DFT results

r2SCAN gives Cu located at the Σ5 (001) twist grain boundary of fcc Rh (ground-state solute position, one solute per 0.72 nm² of boundary) a shortest Cu-Rh distance from the solute of 2.45 Å, a Bader partial charge of the Cu impurity atom of 0.21 e and a V_Vor(Cu solute) of 14.3 Å^3.